DFT results

We ran r2SCAN on a neutral missing N atom (next to 2 In, 2 Sc and 2 Y) in YScIn<sub>2</sub>N<sub>4</sub> (space group P2<sub>1</sub>/m) (periodic cell with 32 atoms) and found that its average outward displacement of the defect's nearest neighbors is -0.001 Å and its max. displacement of host atoms is 0.232 Å.